Simulation summary

Compound	Symmetry	Functional	V/N [Å³ per atom]
Co4NbTi	Pmma	PET-OMat-S (machine-learned potential)	12